Computed values

Cu$_3$HgC (space group Pm$\bar{3}$m, #221), -1.2% (001) biaxial strain
functional: MACE-MPA-0 (machine-learned potential)
strain energy E$_s$: 2.464 meV/atom
average in-plane stress (tensile positive): -2.658 GPa

TiPt$_3$S$_6$Se$_2$ (space group P3m1, #156), +1.2% (0001) biaxial strain
functional: PBE+D3(BJ)
strain energy E$_s$: 3.048 meV/atom
average in-plane stress (tensile positive): 2.227 GPa

ScTi$_3$C$_4$ (space group Cmmm, #65), (010)-plane biaxial strain: +3%, cell clamped out of plane
functional: GFN1-xTB (tight binding)
strain energy E$_s$: 26.79 meV/atom
average in-plane stress (tensile positive): 13.06 GPa

TaNbV$_2$O$_{10}$ (space group Pm, #6), -2.4% (100) biaxial strain
functional: DFT (PBEsol)
strain energy E$_s$: 16.36 meV/atom
average in-plane stress (tensile positive): -8.211 GPa

molybdenum(IV) selenide, atomically thin sheet, biaxially strained in plane by +2%
functional: GFN1-xTB (tight binding)
strain energy E$_s$: 7.515 meV/atom
average in-plane stress σ$_{2D}$ (+ tensile, − compressive): 1.777 N/m

Co2Ni3Si10 (space group C2/m), +2% biaxial strain in the (001) plane, other dimensions held
functional: DFT (PBE)
remark: doubtful
strain energy E$_s$: 10.53 meV/atom

In2YAlN4 (space group P3m1), +1.5% biaxial strain in the (0001) plane
functional: PET-OMAD-S (machine-learned potential)
strain energy E$_s$: 4.250 meV/atom
average in-plane stress (tensile positive): 3.007 GPa

RuO4 (space group C2/c), +0.75% biaxial strain in the (100) plane
functional: PET-MAD-S 1.6+D3(BJ) (machine-learned potential)
strain energy E$_s$: 0.107 meV/atom
average in-plane stress (tensile positive): 0.149 GPa

GaAlAs$_2$ (space group Cm, #8), -1.6% (100) biaxial strain
functional: GFN1-xTB (tight binding)
strain energy E$_s$: 5.052 meV/atom
average in-plane stress (tensile positive): -2.283 GPa

Na$_2$BiSbO$_6$ (space group R3, #146), (0001)-plane biaxial strain: +1%, cell clamped out of plane
functional: SCAN
strain energy E$_s$: 2.115 meV/atom
average in-plane stress (tensile positive): 2.766 GPa

V3O4 (space group Fd-3m), +2.4% biaxial strain in the (001) plane
functional: DFT (PBEsol)
remark: doubtful
strain energy E$_s$: 1.704 meV/atom

YSc2AlN4 (space group I-4m2), -0.75% biaxial strain in the (001) plane
functional: DFT (PBEsol)
strain energy E$_s$: 1.784 meV/atom
average in-plane stress (tensile positive): -3.194 GPa